## C₈H₂₀Cu₂I₂N₄S₄ [P1̄], at 2 gigapascals
HSE06+D3 results
distance from Cu to its farthest first-shell neighbor: 2.281 Å
relative volume variation: -11.21 %

## Ir-Ag-Cu compound Ir₃AgCu₄ [Cm], under biaxial strain of -1% in the (001) plane
r²SCAN results
distance from Cu to its farthest first-shell neighbor: 2.737 Å
lattice strain perpendicular to the (001) planes: 1.153 %

## GdCu2 [Imma], +1.5% biaxial strain in the (001) plane
PBEsol results
distance from Cu to its farthest first-shell neighbor: 3.141 Å
lattice strain perpendicular to the (001) planes: -1.652 %

## Hf2Ti2PdCu [Cmmm], -3.6% biaxial strain in the (001) plane
r²SCAN results
distance from Cu to its farthest first-shell neighbor: 3.066 Å
lattice strain perpendicular to the (001) planes: 4.190 %

## Zn₂AgCu₃Si₂Te₈ [C2], under biaxial strain of +0.5% in the (010) plane
r²SCAN results
distance from Cu to its farthest first-shell neighbor: 2.580 Å
lattice strain perpendicular to the (010) planes: -0.582 %

## ε1-Cu₃Ge [Pmmn], [100] axis strained uniaxially by +2%
r²SCAN results
distance from Cu to its farthest first-shell neighbor: 2.648 Å
⟨ε⊥⟩: -0.647 %

## Pd3Cu7 [C2/m], -2.4% uniaxial strain along [001]
r²SCAN results
distance from Cu to its farthest first-shell neighbor: 2.681 Å
⟨ε⊥⟩: 0.780 %

## Rh-Ni-Cu-Al compound Rh₂NiCuAl₄ [Amm2], at 20 gigapascals
r²SCAN results
distance from Cu to its farthest first-shell neighbor: 3.094 Å
relative volume variation: -8.602 %

## Ag2CuS2 [P21/c], at 16 GPa
PBEsol results
distance from Cu to its farthest first-shell neighbor: 2.255 Å
relative volume variation: -17.38 %

## Mn3CuAl4 [Pmmm], -1.2% biaxial strain in the (001) plane
PBEsol results
distance from Cu to its farthest first-shell neighbor: 2.950 Å
lattice strain perpendicular to the (001) planes: 0.633 %

## Cu₂La₂Ba₂Se₃S₃ [Pm], under biaxial strain of +4.5% in the (001) plane
HSE06 results
distance from Cu to its farthest first-shell neighbor: 2.924 Å
lattice strain perpendicular to the (001) planes: -2.827 %

## MoCuO₄-III, under biaxial strain of +2% in the (001) plane
r²SCAN results
distance from Cu to its farthest first-shell neighbor: 2.007 Å
lattice strain perpendicular to the (001) planes: -1.775 %

## triclinic CuWO4 [P-1]
r²SCAN results
distance from Cu to its farthest first-shell neighbor: 2.000 Å

## palladium silver copper oxide PdAgCuO₄ [Imma], under biaxial strain of +0.5% in the (001) plane
r²SCAN results
distance from Cu to its farthest first-shell neighbor: 1.914 Å
lattice strain perpendicular to the (001) planes: -0.694 %

## La2CuSn6 [Amm2], +3% biaxial strain in the (001) plane
r²SCAN results
distance from Cu to its farthest first-shell neighbor: 2.655 Å
lattice strain perpendicular to the (001) planes: -1.568 %

## C₄H₁₂CuN₂O₄ [P2₁/c], at 1 gigapascals
HSE06+D3 results
distance from Cu to its farthest first-shell neighbor: 2.018 Å
relative volume variation: -4.529 %